First-principles data

With r2SCAN+rVV10, we obtain for an atomically thin sheet of TiCo₂Se₃ in P2₁/m (2-layer slab) an E_vac − E_F of 5.07 eV.
Calculations on V₅Mo₃(110) in P4/mmm (4.3 Å slab) with DFT-PBEsol yield an E_vac − E_F of 4.66 eV.
With DFT-r2SCAN, we obtain for a neutral Fe interstitial in CaFeOSe in Pnma (32-atom cell, from the pure elements) a formation energy E_f of 3.51 eV.
Calculations on a (001) film of MnSi2 (about 15 Å thick, with Ge for the outermost Si) with DFT-HSE06 yield a magnetization M of 0.56 μB per atom.
Calculations on the (101) surface of BaMgPF in P4/nmm (7.8 Å film) with r2SCAN+D4+SOC (remark: doubtful: it includes the strain energy of another functional's geometry) yield an E_surf of 0.83 J/m^2.
Calculations on Ti at the Zr position (Ti_Zr) in ZrNb₃C₃ in R3m (on 1 of 4 sublattice sites) with DFT-r2SCAN yield a lattice parameter a of 3.165 Å, a cell parameter along the c axis of 31.08 Å, a mean dopant–neighbour distance over the 3 closest atoms of 2.119 Å and a lattice volume change on a per-atom basis of -1.264 %.
With SCAN, we obtain for Te at the Cl position (Te_Cl) in Na₃InCl₆ in R-3 (on 1 of 18 sublattice sites) a M_tot per cell of 1 Bohr magnetons and a highest spin moment of any atom of 0.478 Bohr magnetons.
Calculations on the (11-20) surface of RbScS2 in R-3m (5.7 Å film) with DFT (LDA) yield an electron affinity of 3.05 eV.
Calculations on the (11-20) surface of Li4ZnN2 in R-3m (5.4 Å film) with mBEEF yield an electron affinity of 2.67 eV.
Calculations on Cr at the Mn position (Cr_Mn) in MnBiAsO₅ in P-1 (on 1 of 4 sublattice sites) with DFT-r2SCAN yield a M_tot per cell of 1 Bohr magnetons and a highest spin moment of any atom of 4.332 Bohr magnetons.
With PBEsol+DMFT, we obtain for LaYRhCu in F-43m a maximum long-time d-shell magnetic moment in the paramagnetic phase of 0.037 Bohr magnetons, a largest instantaneous d-shell magnetic moment of 1.197 Bohr magnetons and a quasiparticle mass renormalization of 1.027.
With r2SCAN+rVV10, we obtain for a neutral O interstitial in Mg6MnO8 in Fm-3m (30-atom cell, from the pure elements) (remark: doubtful: it includes the strain energy of another functional's geometry) a formation energy E_f of 2.33 eV.
With DFT-r2SCAN, we obtain for a neutral Zn vacancy defect (Vac_Zn) (site 2 of 3) in Pt₂Cu₃Zn₃ in Pmmm (32-atom cell, chemical potentials of the pure elements) a formation energy E_f of 1.06 eV.
Calculations on ZrFe₄Si₂(001) in P4₂/mnm (9.2 Å slab) with r2SCAN+rVV10 yield an E_vac − E_F of 4.60 eV.
With PBE0, we obtain for Zr at the Pt position (Zr_Pt) in 1T-PtS₂ in P-3m1 (on 1 of 9 sublattice sites) a computed largest gap near E_F of 2.067 eV and a computed E_LUMO − E_HOMO of 2.067 eV. In experiments on undoped PtS2 (P-3m1), the band gap is 0.95 eV (layer-type structure).
With MS1, we obtain for Ag₃Cu(110) in P4/mmm (8.0 Å slab) (remark: doubtful) a density of states within about 0.2 eV of the Fermi energy of 0.362 states/eV per atom.
With DFT-HSE06, we obtain for Al at the Fe position (Al_Fe) (site 1 of 2) in Rb₄K₂Fe₂O₅ in Cm (on 1 of 4 sublattice sites) a computed largest gap near E_F of 1.242 eV, a computed E_LUMO − E_HOMO of 0.691 eV, a M_tot per cell of 3 Bohr magnetons and a highest spin moment of any atom of 3.408 Bohr magnetons.
With AM05, we obtain for a neutral P-on-Ir antisite (P_Ir) in IrPTe in P2₁3 (24-atom cell, chemical potentials of the pure elements) (remark: doubtful: it includes the strain energy of another functional's geometry) a formation energy E_f of 2.79 eV.
Calculations on Ti₂IrSi₂ in P4/mbm with DFT-HSE06 yield a density of states within about 0.4 eV of the Fermi energy of 0.296 states/eV per atom.
Calculations on the (110) surface of MgScNi in P4/mmm (4.5 Å film) with DFT-r2SCAN yield an E_vac − E_F of 3.54 eV.
With DFT-PBEsol, we obtain for a neutral N vacancy defect (Vac_N) (next to 4 Hf and 2 Mg) in MgHf₃N₄ in Pm-3m (32-atom simulation cell) a density of states within about 0.4 eV of the Fermi energy of 0.190 states/eV per atom.
With DFT-r2SCAN, we obtain for a neutral Nb vacancy in Li3BaNb4O12 in Im-3 (40-atom cell) a mean outward displacement of first-shell atoms from the defect site of 0.152 Å and a max. displacement of host atoms of 1.399 Å.
Calculations on a neutral Te-on-Se antisite (Te_Se) (site 2 of 4) in ordered Hf₀.₅Zr₀.₅SeTe in P3m1 (48-atom simulation cell) with rVV10 yield a mean outward displacement of first-shell atoms from the defect site of 0.066 Å and a max. displacement of host atoms of 0.078 Å.
Calculations on a neutral Nb vacancy defect (Vac_Nb) in Nb₂Ni₃Si Laves phase (36-atom simulation cell) with DFT-HSE06 yield a density of states within about 0.4 eV of the Fermi energy of 0.795 states/eV per atom.